Computed values

## A15 triniobium aluminide
PET-MAD-S 1.6 (machine-learned potential) results
cell volume per atom: 17.5 A^3/atom

## BeHg4Te5 in No. 8
PET-OMAD-S (machine-learned potential) results
cell volume per atom: 32.1 A^3/atom

## VFe4AlSi2 in No. 166
PET-OMat-S (machine-learned potential) results
cell volume per atom: 11.0 A^3/atom

## Cu5CoPt2Ni6 in Cm
EAM (force field) results
cell volume per atom: 11.5 A^3/atom

## MgV2O5 in No. 63
r²SCAN results
cell volume per atom: 12.6 A^3/atom

## MnRuIr4 in P2/m
PET-OMat-S (machine-learned potential) results
cell volume per atom: 14.1 A^3/atom

## In2Ga2P3As in No. 156
r²SCAN+D3(BJ) results
cell volume per atom: 23.3 A^3/atom

## KAlTe2 in No. 15
PET-OMAD-S (machine-learned potential) results
cell volume per atom: 35.3 A^3/atom